Calculated properties

Compound  Space group  System  Functional  Remark  Result
C-type yttrium oxide  -  complex of the hydrogen interstitial and the hydrogen interstitial, charge -1, spin 1/2, about C3 symmetry, nucleus: O with 4 Y at 2.25 to 2.31 Å and 1 H at 2.53 Å, 2.53 Å from the atom with the most spin, mean of 3 alike  HSE06 hybrid DFT  this charge is never the stable one  p-projected spin magnetization within the atom's PAW sphere 0.039 electrons
N2O adsorbate on chlorinated P2_1/c HfO2(-111), 2.3 terminal and 6.9 bridging Cl nm⁻²  -  molecular adsorption, coverage 0.76 nm⁻²  RPBE-D3//r2SCAN+rVV10  not checked against measurements  adsorption energy, defined as E(adsorbate/surface) − E(surface) − E(free adsorbate) -0.19 eV
OH-functionalized 4H-SiC(0001) with one group per top-layer Si atom  -  band of the antisymmetric Hf-N stretch of N bonded to two C and Hf (mixed with the skeletal bend at N bonded to two C and Hf; rock of CH3 bonded to N; one mode per cell) at the reacting site after the step O-H* + Hf(NMe2)4 → O-Hf(NMe2)3* + HNMe2, computational cell 1.0 nm² in area  r2SCAN+rVV10  not checked against measurements; an idealized termination; the product may have lower forms; less sure, as it couples to atoms that were held  integrated IR absorption intensity per cell, polarised along the surface normal 2.9 km/mol
reaction Ti(CH3)2Cp2* → Ti(CH3)Cp2* + CH3* on Si/Ti-terminated C54-TiSi2(131) (axes a < b < c)  -  -  rev-vdW-DF2  this method puts whole depositions too far uphill; an adsorbate's ring lies on the surface, and has nearly left its metal  reaction energy with each species adsorbed separately -1.23 eV
clean Ru(0001)  -  ordered monolayer of the amine C10H6F17N (R-NH2 → RNH2*, R = 1H,1H,2H,2H-perfluorodecyl), surface density 2.27 molecules per nm², 1 in each cell  BEEF-vdW on rev-vdW-DF2 geometries  not checked against measurements  reaction energy per molecule relative to the uncoated surface and gas-phase molecules (negative = favorable) -1.64 eV; work function of the bare surface 5.23 eV
amorphous In-Ga-Zn oxide (In:Ga:Zn = 1:2:1)  -  O atom (bonded to 1 In and 2 Ga; 2.84 Å from the defect) at an O vacancy (charge 0; the missing O was bonded to 2 Ga and 1 Zn; nearest metals Ga at 1.6 Å, Ga at 1.9 Å, Zn at 2.6 Å, Ga at 3.0 Å and Ga at 3.1 Å)  HSE06 on r2SCAN geometries  such values missed their lab check; a learned potential made the glass  C_Q(¹⁷O) 6.03 MHz
In-Ga-O in the amorphous phase (In:Ga at. ratio 3:1)  -  O atom (bonded to 4 In; 2.64 Å from the defect) at interstitial H (charge -1; as H on metal; nearest metals In at 1.8 Å, In at 1.9 Å, In at 3.0 Å, In at 3.1 Å and In at 3.1 Å)  r2SCAN meta-GGA  such values missed their lab check; a learned potential made the glass; usually not the lowest form at this charge  C_Q(¹⁷O) -2.43 MHz; quadrupolar asymmetry parameter η_Q 0.50
α-titanium  -  manganese-vacancy complex, in the energetically most favorable arrangement on its migration route  DFT (PBEsol)  a rival form or path lies close; this method missed its lab check  lowest eigenvalue of the elastic dipole tensor (positive for lattice expansion) -11.1 eV; intermediate eigenvalue of the elastic dipole tensor (positive for lattice expansion) -9.0 eV; maximum eigenvalue of the elastic dipole tensor P_ij (positive = expansive) -7.0 eV
H loss from SiH3N(CH3)2* to give SiH2N(CH3)2* and H* on the Si-terminated (111) facet of NiSi2 already carrying 8.7 Cl adatoms per nm²  -  slab area 1.15 × 10⁻¹⁴ cm² per cell  harmonic transition-state theory on r2SCAN+rVV10//rev-vdW-DF2  the same calculation in rev-vdW-DF2 missed its lab check on clean surfaces' barriers; the surface itself rearranges; the layer rearranges into a higher form than its reference, and a lower one may exist; may be too fast, as any rise to the separated fragments isn't counted  log10(k_f/s⁻¹) at 200 °C -2.9; log10(k_f/s⁻¹) at 300 °C -0.4; log10(k_f/s⁻¹) at 400 °C 1.4; log₁₀ of the reaction probability per gas-surface collision at 300 °C, without blocking by the layer -13.6
AlCl3 + CH3C(O)OH → Al(CH3C(O)O)Cl2 + HCl (protonolysis, gas phase)  -  -  CCSD(T)//ωB97X-D3(BJ)  the same calculation in ωB97M-V missed its lab check on activation energies  enthalpic barrier at 298 K from infinitely separated reactants along the singlet reaction path -34.2 kJ mol⁻¹
amorphous Ga-Zn oxide (Ga:Zn = 5:1)  -  O atom (bonded to 2 Ga and 1 Zn; 3.01 Å from the defect) at an O vacancy holding one H (charge -1; as H on metal; the missing O was bonded to 3 Ga; nearest metals Ga at 1.5 Å, Ga at 1.5 Å, Ga at 1.8 Å, Ga at 3.3 Å and Ga at 3.5 Å)  r2SCAN meta-GGA  such values missed their lab check; a learned potential made the glass; metals trap two of the electrons  C_Q(¹⁷O) 5.59 MHz; quadrupolar asymmetry parameter η_Q 0.43
a regular As-As bond near the interface of Al2O3 on As-terminated In0.5Ga0.5As(001)  -  1.2 Å into the In0.5Ga0.5As from interface 1, the upper As-terminated (001) face of In0.5Ga0.5As against Al2O3, total charge 0, reaction: among the atoms of As-As + NH3, a step that breaks As-Al, O-Al and N-H and forms As-H  HISS  one path at one site in one model; the products have a lower arrangement; not checked against measurements  energy of the final state with respect to the neutral site plus free NH3 -0.03 eV
thermal atomic layer deposition of molybdenum from Mo(N(CH3)2)4 and O2 on the Mo(111) surface  -  doses: 10 Pa for 2 s then 100 Pa for 10 s, with 5 s purges  a mean-field microkinetic model on rev-vdW-DF2 (worse than guessing on published processes)  this model missed its lab check; the growth of metal is probably false, as such processes give oxides; the model has no sink for the precursor's carbon, so any that stays limits growth; saturation is unsure, as dense layers rebuild the surface; self-limited growth  net Mo GPC at 300 °C 1.5 atoms/nm²; net Mo GPC at 400 °C 2.3 atoms/nm²
a Ge dangling bond (backed by three O) near the interface of GeO2 on Ge(001)  -  3.7 Å into the amorphous GeO2 from interface 2, total charge 0, reaction: Ge• + H2O → Ge-OH + H  r2SCAN+rVV10 + transition-state theory with a kT/h prefactor  one path at one site in one model; the released atom ends up bonded, not free; the reactants have a lower arrangement; not checked against measurements  order of magnitude, log10(k/s⁻¹), of the forward rate with zero-point vibrational energy correction at 125 °C -5.5; order of magnitude, log10(k/s⁻¹), of the forward rate with zero-point vibrational energy correction at 400 °C 2.3
CHOH* on Rh(211) with C5H5 preadsorbed at 1.7 nm⁻²  -  slab area 1.78 × 10⁻¹⁴ cm² per cell  rev-vdW-DF2  the search may have missed a lower arrangement of the layer  smallest bond length between C of the adsorbate and Rh of the surface 2.04 angstrom; adsorbate C–H bond length 1.11 angstrom; adsorbate C–O bond length 1.36 angstrom; adsorbate O–H bond length 1.00 angstrom
atomic O adsorbed on Ru/Si-terminated CsCl-type RuSi(110) precovered with 10.3 O per nm²  -  0.97 nm² cell  RPBE//rev-vdW-DF2  the same calculation in rev-vdW-DF2 missed its lab check on clean surfaces; the surface itself rearranges; the layer rearranges into a lower form than its reference; may include a further rebuilding of the surface  E_f (vs. H2O(g), H2(g)) -0.04 eV; adsorption energy relative to that on the clean surface (positive = destabilized) -0.30 eV
fifth transition state in the aqueous cleavage of the Si-O bond of SiF3-OSi(OH)3 (a cluster model of SiO2) by OH⁻  -  6 further explicit waters, etchant at 1 mol/L, associative path; at this point: H transfer  ωB97M-V/SMD//B3LYP-D4  -  Wiberg bond order between the central Si and the leaving O 0.40; IAO-derived charge of the silicon center 1.92 e; net atomic charge of the leaving O from IAO population analysis -0.93 e
N3 Ta4  I4/mmm  vanadium diffusing interstitially, vacancy-ordered B1 superstructure  optB86b-vdW on r2SCAN geometries  not checked against measurements  activation energy for migration in three dimensions 2.66 eV; formation energy of the highest transition state for V migration, referenced to bulk V 8.60 eV
alpha-quartz silica  P3_221  complex of the hydrogen interstitial and tin at the silicon position, M_tot = 0 μ_B at q = +1, M_tot = 1 μ_B at q = 0  r2SCAN + one-dimensional multiphonon theory with HSE06 coupling  depends on where the coupling is taken; such values missed their lab check badly, and real capture can be far faster  direct multiphonon hole capture cross-section at 300 K, charge state 0 2.5e-19 cm²
Si-C scission of SiF3-C2H5 by HF2⁻ in water, modelling a low-k film before or after plasma exposure  -  3 additional explicit water molecules, 1 M etchant, associative mechanism  ωB97M-V/SMD//B3LYP-D4  this method missed its lab check  relative electronic energy of the product complex (separated reactants set to zero) -160.3 kJ mol⁻¹
CCHCO* dissociation into CHC* and CO* on Ir(100)  -  -  optB88-vdW//rev-vdW-DF2  the same calculation in rev-vdW-DF2 missed its lab check  energy barrier for the surface reaction from the adsorbed initial state 0.26 eV
heavily doped InGaZnO4 (R3m) in which 1.4×10²¹ vanadium atoms per cm³ replace 11.1% of the gallium atoms  -  Ga/Zn layer-ordered crystal, periodic neutral dopants on C_s sites, pristine r2SCAN cell, no SOC  LAK on r2SCAN geometries  not checked against measurements; another form is close in energy, and other methods may prefer it  average energy of the next-to-lowest minority-spin V d band within the conduction band, from the valence band edge 5.40 eV; energy of the bottom of the second-lowest minority-spin vanadium d level in the conduction band above the valence-band maximum 5.25 eV; top of the second-lowest minority-spin d level of V in the conduction band relative to E_V 5.64 eV; occupation of the second-lowest minority-spin V d level in the CB 0.0 %; fraction on V of the second-lowest minority-spin V d level in the conduction band 62 %
diamond cubic silicon  Fd-3m  complex of the nickel interstitial and substitutional gallium, M_tot = 1 μ_B at q = 0, M_tot = 0 μ_B at q = -1  DD-r2SCAN  such barriers missed their lab check, and real ones can be far lower  classical activation energy for electron capture at charge 0, from the CC diagram 1.06 eV; Marcus barrier for conduction-band electron capture by the 0 charge state 0.53 eV; ΔE_b for h⁺ capture (Marcus), initial charge state -1 0.60 eV
tungstenite (tungsten disulfide)  P6_3/mmc  nitrogen at the sulfur position, M_tot = 1 μ_B at q = 0, M_tot = 0 μ_B at q = -1  r2SCAN meta-GGA  depends on the cell's size; such values missed their lab check  reorganization energy in charge state 0, from the optimized geometry of charge state -1 0.01 eV; Huang–Rhys factor for lattice relaxation after the charge-state change -1 → 0, evaluated in charge state 0 0.54; effective phonon energy at charge 0, 0/-1 configuration coordinate 23 meV; reorganization energy in charge state -1, from the optimized geometry of charge state 0 0.01 eV; Huang–Rhys factor for lattice relaxation after the charge-state change 0 → -1, evaluated in charge state -1 0.54; effective phonon energy at charge -1, 0/-1 configuration coordinate 24 meV